First-principles data

Crystal  Case  Theory  Remark  Bond dissociation energy at 0 K [eV]
gas-phase dissociation SiMe2(CF3) → SiMe(CF3) + CH3  -  r²SCAN-D4//ωB97X-D3(BJ)  not checked against measurements  2.84
gas-phase dissociation CuH(acac) → Cu(acac) + H  acac: acetylacetonato  B2GP-PLYP-D3(BJ)//ωB97X-D3(BJ)  not checked against measurements; the double hybrid and the other functionals disagree  1.19
gas-phase dissociation SnH(vinyl) → SnH + C2H3  -  PBE0-D3(BJ)//ωB97X-D3(BJ)  not checked against measurements  2.66
the gas-phase dissociation Ir(C2H4)(CO) → Ir(C2H4) + CO  -  B2GP-PLYP-D3(BJ)//ωB97X-D3(BJ)  not checked against measurements  2.47
loss of SiH3 from B(SiH3)2 to give B(SiH3) in the gas phase  -  ωB97M-V//ωB97X-D3(BJ)  not checked against measurements; a structure keeps a stray imaginary mode  3.30
loss of CO from MoBr(CO)2 to give MoBr(CO) in the gas phase  -  B2GP-PLYP-D3(BJ)//ωB97X-D3(BJ)  not checked against measurements; a ground state's spin is unsure  1.46
gas-phase dissociation WO(NMe2) → W(NMe2) + O  -  CCSD(T)//ωB97X-D3(BJ)  not checked against measurements  7.28
gas-phase dissociation BMe2(OEt) → BMe2 + OEt  -  CCSD(T)//ωB97X-D3(BJ)  not checked against measurements; a structure keeps a stray imaginary mode  5.90
loss of SH from SiF2(SH) to give SiF2 in the gas phase  -  B2GP-PLYP-D3(BJ)//ωB97X-D3(BJ)  not checked against measurements  1.77
gas-phase dissociation iPrCpH → iPrCp + H  parent molecule: 1-isopropylcyclopentadiene  CCSD(T)//ωB97X-D3(BJ)  not checked against measurements  3.46
gas-phase dissociation Zr(OMe)4(NH3) → Zr(OMe)3(NH3) + OCH3  -  B2GP-PLYP-D3(BJ)//ωB97X-D3(BJ)  not checked against measurements  4.92
the gas-phase dissociation RhCp(CO)(py) → RhCp(py) + CO  py: pyridine  r²SCAN-D4//ωB97X-D3(BJ)  not checked against measurements  1.67
gas-phase dissociation GeMe3(vinyl) → GeMe3 + C2H3  -  B2GP-PLYP-D3(BJ)//ωB97X-D3(BJ)  not checked against measurements  3.80
gas-phase dissociation BCl2(SMe) → BCl2 + SMe  -  r²SCAN-D4//ωB97X-D3(BJ)  not checked against measurements  4.22
loss of C2H4 from AlBr3(C2H4) to give AlBr3 in the gas phase  -  ωB97M-V//ωB97X-D3(BJ)  not checked against measurements  0.54
gas-phase dissociation AlMe2(Me-amd) → AlMe(Me-amd) + CH3  Me-amd: N,N'-dimethylacetamidinato  PBE0-D3(BJ)//ωB97X-D3(BJ)  not checked against measurements  3.50
the gas-phase dissociation PCl2(SH) → PCl(SH) + Cl  -  PBE0-D3(BJ)//ωB97X-D3(BJ)  not checked against measurements  3.22
loss of CO from FeI2(CO)3 to give FeI2(CO)2 in the gas phase  -  r²SCAN-D4//ωB97X-D3(BJ)  not checked against measurements; a ground state's spin is unsure  0.87
gas-phase BClI2 fragmenting into BI2 and atomic chlorine  -  B2GP-PLYP-D3(BJ)//ωB97X-D3(BJ)  not checked against measurements  4.89
the gas-phase dissociation C2H3Cl → CHCl + CH2  parent molecule: chloroethylene  PBE0-D3(BJ)//ωB97X-D3(BJ)  not checked against measurements; a ground state's spin is unsure  7.08
gas-phase HfH4 fragmenting into HfH3 and atomic hydrogen  -  PBE0-D3(BJ)//ωB97X-D3(BJ)  not checked against measurements  3.23
the gas-phase dissociation SiMe(CF3) → Si(CF3) + CH3  -  r²SCAN-D4//ωB97X-D3(BJ)  not checked against measurements  3.05
gas-phase dissociation iPr-fmd → (CH3)2CHNCH + NiPr  parent molecule: the neutral radical of the N,N'-diisopropylformamidinato ligand  B2GP-PLYP-D3(BJ)//ωB97X-D3(BJ)  not checked against measurements  3.49
gas-phase PtI3 fragmenting into PtI2 and atomic iodine  -  CCSD(T)//ωB97X-D3(BJ)  not checked against measurements; includes a large, rough spin-orbit shift  1.29